When TeS2 (R-3m) (-3% biaxial strain in the (0001) plane) is calculated with vdW-DF3-opt2, the cell volume per atom is 23.9 Å³ per atom.
We ran LDA on trigonal Zn2Pd2MgBa (P-3m1) and found that its cell volume per atom is 20.1 Å³ per atom.
We ran PBEsol on rhombohedral ordered ZrS1.75Te0.25 (R3m) and found that its isotropic shear modulus μ (Hill approximation) is 25.35 GPa, its aggregate Young's modulus Y (VRH) is 62.76 GPa, its elastic constant C11 is 71.03 GPa, its elastic constant C12 is 21.72 GPa, its elastic constant C13 is 21.96 GPa and its elastic constant C33 is 87.33 GPa.
When orthorhombic W3Nb2Ta (Amm2) is calculated with HSE06, the bulk elastic modulus is 251 GPa.
When monoclinic Ba6S5Te (C2/m) is calculated with r2SCAN (remark: without LO-TO splitting), the highest-frequency Γ mode without LO–TO splitting is 218 cm^-1.
We ran GAM on SrYScTe4 (P2/m) and found that its cell volume per atom is 37.9 Å³ per atom.
We ran revTPSS on cubic AlYF6 (Fm-3m) (+1.5% (001) biaxial strain) and found that its calculated bandgap is 7.65 eV.
When monoclinic ZnCdMg2SeS3 (Cm) is calculated with vdW-DF3-opt1, the enthalpy of formation is -1.11 eV atom⁻¹.
When MnZn2CoSe4 (P-42m) (+1.5% uniaxial strain along [001]) is calculated with MACE-MPA-0 (machine-learned potential) (remark: doubtful: it relaxed to a cell whose proportions differ from the given one's by over 8%; without LO-TO splitting), the highest-frequency Γ mode without LO–TO splitting is 199 cm^-1.
We ran r2SCAN+D3(BJ) on orthorhombic AlAu2MgCa (F222) and found that its calculated bandgap is 0.00 eV.
We ran PBEsol on cubic LiIn3 (Pm-3m) (cell parameters taken from In3Ga) (remark: doubtful: the k-mesh, or the interpolation on it, may be too coarse) and found that its electronic density of states near the Fermi level (within about 0.2 eV) is 0.480 states/eV per atom and its average Fermi velocity is 10.13 10⁵ m/s.
When Na2CdSnTe4 (I-4) is calculated with rVV10, the enthalpy of formation is -0.48 eV atom⁻¹.